Calculated properties

A Ga atom (bonded to 4 O; 2.67 Å from the defect) at interstitial H (charge -1; as a hydroxyl; nearest metals Ga at 2.3 Å, Zn at 2.6 Å, Ga at 2.7 Å, Ga at 3.0 Å and In at 3.6 Å) in amorphous InGaZnO4 with a low mass density of 5.24 g cm⁻³ was studied in DFT-r2SCAN (remark: not checked against measurements; a learned potential made the glass; metals trap two of the electrons, and in HSE06 such forms are almost never as stable as charge +1; without the cell's charged background, about 0.2 eV higher per unit of positive charge; with the core hole its sign may differ), where its initial-state Ga 1s core-level binding energy shift relative to the Ga average in the defect-free film equals 0.03 eV and its initial-state gallium 1s core-electron binding energy minus that of the same atom without the defect equals -0.10 eV.